{"formula": "C20H16Br2", "sg": "No. 2", "xc": "r2SCAN+rVV10", "elastic constant (C44) [GPa]": 6.1, "elastic constant (C55) [GPa]": 4.3, "elastic constant (C66) [GPa]": 7.3, "elastic constant (C14) [GPa]": 1.8, "elastic constant (C15) [GPa]": -1.1, "elastic constant (C16) [GPa]": -1.2}
{"formula": "C15H11ClO", "sg": "P-1", "xc": "r2SCAN+rVV10", "elastic constant (C11) [GPa]": 21.6, "elastic constant (C12) [GPa]": 9.7, "elastic constant (C13) [GPa]": 5.5, "elastic constant (C22) [GPa]": 14.3, "elastic constant (C23) [GPa]": 9.0, "elastic constant (C33) [GPa]": 35.4}
{"formula": "C4H20MnN2O10S2", "sg": "No. 2", "xc": "r2SCAN+U+rVV10", "elastic constant (C11) [GPa]": 73.9, "elastic constant (C12) [GPa]": 26.0, "elastic constant (C13) [GPa]": 28.2, "elastic constant (C22) [GPa]": 47.9, "elastic constant (C23) [GPa]": 21.3, "elastic constant (C33) [GPa]": 48.9}
{"formula": "AgAu5", "sg": "Cmmm", "xc": "DFT-r2SCAN", "elastic constant (C11) [GPa]": 162, "elastic constant (C12) [GPa]": 134, "elastic constant (C13) [GPa]": 141, "elastic constant (C22) [GPa]": 162, "elastic constant (C23) [GPa]": 134, "elastic constant (C33) [GPa]": 164}
{"formula": "GaRu2Ge", "sg": "No. 123", "xc": "DFT-r2SCAN", "elastic constant (C11) [GPa]": 346, "elastic constant (C12) [GPa]": 196, "elastic constant (C13) [GPa]": 150, "elastic constant (C33) [GPa]": 391, "elastic constant (C44) [GPa]": 69.4, "elastic constant (C66) [GPa]": 121}
{"formula": "ZnAu2MgSr2", "sg": "No. 72", "xc": "DFT-r2SCAN", "elastic constant (C11) [GPa]": 59.8, "elastic constant (C12) [GPa]": 38.8, "elastic constant (C13) [GPa]": 39.3, "elastic constant (C22) [GPa]": 57.0, "elastic constant (C23) [GPa]": 40.4, "elastic constant (C33) [GPa]": 56.9}
{"formula": "Ga2Y2Si", "sg": "No. 12", "xc": "DFT-r2SCAN", "elastic constant (C46) [GPa]": 0.8}
{"formula": "Ca2AlWO6", "sg": "P21/c", "xc": "r2SCAN+U", "elastic constant (C46) [GPa]": 5.5}
{"formula": "ZnY8P3Te4", "sg": "No. 166", "xc": "r2SCAN+rVV10", "elastic constant (C11) [GPa]": 130, "elastic constant (C12) [GPa]": 37.5, "elastic constant (C13) [GPa]": 51.9, "elastic constant (C33) [GPa]": 117, "elastic constant (C44) [GPa]": 59.0, "elastic constant (C14) [GPa]": -21.4}
{"formula": "SnAg2La", "sg": "No. 225", "xc": "DFT-r2SCAN", "elastic constant (C11) [GPa]": 91.6, "elastic constant (C12) [GPa]": 64.1, "elastic constant (C44) [GPa]": 23.8}
{"formula": "GaIn2YS6", "sg": "No. 15", "xc": "r2SCAN+rVV10", "elastic constant (C11) [GPa]": 71.8, "elastic constant (C12) [GPa]": 27.2, "elastic constant (C13) [GPa]": 25.0, "elastic constant (C22) [GPa]": 60.5, "elastic constant (C23) [GPa]": 33.8, "elastic constant (C33) [GPa]": 58.1}
{"formula": "Al5Co2Ba", "sg": "No. 71", "xc": "DFT-r2SCAN", "elastic constant (C44) [GPa]": 40.9, "elastic constant (C55) [GPa]": 38.6, "elastic constant (C66) [GPa]": 73.9}
{"formula": "Zn6AgMg2", "sg": "No. 12", "xc": "DFT-r2SCAN", "elastic constant (C46) [GPa]": -19.0}
{"formula": "PrIrIn5", "sg": "P4/mmm", "xc": "DFT-r2SCAN", "elastic constant (C11) [GPa]": 149, "elastic constant (C12) [GPa]": 41.2, "elastic constant (C13) [GPa]": 50.2, "elastic constant (C33) [GPa]": 135, "elastic constant (C44) [GPa]": 40.9, "elastic constant (C66) [GPa]": 39.8}
{"formula": "Ga4Zn4Sr3", "sg": "No. 71", "xc": "DFT-r2SCAN", "elastic constant (C44) [GPa]": 34.4, "elastic constant (C55) [GPa]": 35.0, "elastic constant (C66) [GPa]": 29.6}
{"formula": "Al4CrHf", "sg": "No. 51", "xc": "DFT-r2SCAN", "elastic constant (C11) [GPa]": 148, "elastic constant (C12) [GPa]": 74.2, "elastic constant (C13) [GPa]": 70.8, "elastic constant (C22) [GPa]": 167, "elastic constant (C23) [GPa]": 61.8, "elastic constant (C33) [GPa]": 215}